Computed values

amorphous InGaZnO4 of low density (5.24 g/cm³), O atom (bonded to 1 In, 1 Ga and 1 Zn; 3.56 Å from the defect) at an O vacancy (charge +2; the missing O was bonded to 1 In and 3 Zn; nearest metals In at 2.2 Å, Zn at 2.3 Å, Zn at 2.4 Å, Zn at 2.5 Å and Ga at 3.6 Å) by HSE06 on r2SCAN geometries (remark: such values missed their lab check; a learned potential made the glass; includes a lasting rearrangement of the glass) => NQCC C_Q for ¹⁷O 5.04 MHz